Simulation summary

PBE0-D3(BJ) on r2SCAN+rVV10 geometries run on Al3O3N (amorphous), reaction Al-O + NH3 → Al-NH2 + H-O of one molecule with one Al-O bond, attack at Al bearing 5 O and 1 N, one 1.86 Å bond chosen as representative, leaving O attached to 3 Al with its other bonds 129° and 140° from it (remark: a learned potential made the glass) finished: theoretical supercell bandgap at the Γ point prior to insertion of the molecule = 5.35 eV, theoretical Eg (supercell, Γ, pre-reaction complex) = 5.36 eV, theoretical transition-state band gap at Γ = 5.73 eV, theoretical band gap Eg of the simulation cell (Γ point, product) = 5.40 eV
HISS run on anatase TiO2 [I41/amd], Y on Ti's site, net spin 1 μB at charge 0 and 0 μB at charge -1 (remark: the same atoms are lower as another defect; this method missed its lab check) finished: acceptor ionization energy (0/−) = 1.59 eV, (0/−) charge transition level below the CBM = 2.88 eV
transition-state theory on HSE06-D3(BJ)//r2SCAN+rVV10 with a CCSD(T) cluster correction run on Si(110), with one H on each top Si atom, etch step (*Si)(*SiH)2SiH + NF2(g) → (*Si)(*SiH)2Si• + NHF2(g) (NF2• taking H), 1.25 nm² cell (remark: this method missed its lab check on barriers; semilocal DFT tends to lower or remove radicals' barriers) finished: log10 of the elementary-step rate per free surface site in s⁻¹ from the gas at p = 1 Torr and T = 25 °C = -7.8, log10 of the elementary-step rate per free surface site in s⁻¹ from the gas at p = 1 Torr and T = 250 °C = -3.3, log10 of the elementary-step rate per free surface site in s⁻¹ from the gas at p = 1 Torr and T = 600 °C = -0.7, log10 of the elementary-step rate constant in s⁻¹ from the adsorbed state at T = 25 °C = 0.8
r2SCAN ΔSCF run on InP (indium phosphide), nearest-neighbor S_P–H_i pair, charge 0, atom: In with 3 P at 2.55 Å and 1 S at 2.58 Å, 2.6 Å from the defect (remark: such values missed their lab check, which had only other elements; one k-point can split like atoms by about 0.3 eV) finished: In 3d core-electron binding energy shift (ΔCEBE) relative to the pristine lattice = 0.30 eV, initial-state contribution to the In 3d core-level shift relative to the perfect crystal = 0.25 eV, final-state relaxation contribution to the In 3d BE shift from the perfect-lattice value = 0.05 eV